Computed values

When a silicon dangling bond back-bonded to three nitrogen atoms near the interface of Si₃N₄ with the (11̄00) surface of GaN (4.5 Å from interface 1 on the amorphous Si₃N₄ side) is calculated with TASK (remark: one site in one model; the same calculation in HSE06 missed its lab check), the Fermi level position above the GaN VBM where the stable charge state changes between +1 and -1 is 2.93 eV.
When O vacancy close to the GaN(0001)/Al₂SiO₅ interface (2.6 Å deep in a-Al₂SiO₅ on Ga-face GaN (0001), interface 1, 2 Si neighbours) is calculated with DFT-r2SCAN (remark: one site in one model; a nearby site is lower; a lower state of another sort isn't counted; includes a wider rearrangement of the stack; not converged with the cell's size; a lower structure may be missing; the same calculation in HSE06 missed its lab check), the Fermi level position above the GaN VBM where the stable charge state changes between +2 and 0 is 1.79 eV.
When an N vacancy with added F near the interface of SiO2 on the polar faces of GaN (5.9 Å into the GaN from interface 2, the N face, (000-1), of GaN against SiO2) is calculated with TASK (remark: one site in one model; the same calculation in HSE06 missed its lab check), the Fermi level position above the GaN VBM where the stable charge state changes between +2 and 0 is 2.40 eV.
When S on N's site with added H near the interface of Al2O3 on GaN(0001) (distance from interface 1 4.1 Å, within GaN, (0001) Ga-face in contact with Al₂O₃) is calculated with DFT-r2SCAN (remark: one site in one model; its depth differs with its charge; the same calculation in HSE06 missed its lab check), the Fermi level position above the GaN VBM where the stable charge state changes between +2 and 0 is 2.21 eV.